DFT results

harmonic transition-state theory on rev-vdW-DF2 run on reaction Al(N(CH3)2)(hfac)* → Al(hfac)* + N(CH3)2* on Al-terminated θ-CuAl2(001), hfac: hexafluoroacetylacetonate (remark: this method missed its lab check on barriers; the barrier may be far too high, as the path may not begin at the reactant's lowest pose) finished: log10 of the forward rate constant in s⁻¹ (200 °C) = -0.4, log10 of the forward rate constant in s⁻¹ (300 °C) = 2.0, log10 of the forward rate constant in s⁻¹ (400 °C) = 3.7, log10 of the backward rate constant in s⁻¹ (300 °C, per site at unit coverages) = 9.1
scalar-relativistic CCSD(T) run on isolated neutral Ir–Pt atom pair, lowest-lying state found, central collision (b = 0), energy in the centre-of-mass frame (remark: not checked against measurements; lacks spin-orbit coupling, which matters here; less sure, as one determinant describes the pair poorly) finished: distance of closest approach (at 1 eV) = 1.860 Å
r2SCAN molecular dynamics run on Si(100)-2×1 fully covered by Br-Si-Si-Br dimers, one impact of a neutral 25 eV Ar atom, incident along the normal, on a line that passes 0.53 Å from Si 2.5 Å below the top and 1.39 Å from Si 3.8 Å below the top, slab at 0 K, depths below the host's highest atom, negative above it (remark: one trajectory, not a mean) finished: kinetic energy of the projectile (at 37.9 fs) = 22.61 eV, kinetic energy of the projectile (at 44.1 fs) = 22.91 eV, kinetic energy of the projectile (at 64.2 fs) = 6.80 eV, kinetic energy of the projectile (at 86.2 fs) = 2.09 eV, kinetic energy of the projectile (at 239.2 fs) = 1.18 eV, kinetic energy of the projectile (at 356.8 fs) = 3.64 eV
r2SCAN on r2SCAN+rVV10 geometries run on fluorinated (111)-oriented bixbyite Y2O3 surface with 3.1 μ-F per nm², surface F atom (bonded to 3 Y; level with the surface's top heavy atom) finished: Bader charge of F (ground state) = -0.86 e, Bader charge of F (with the core hole, counting its charge) = -0.03 e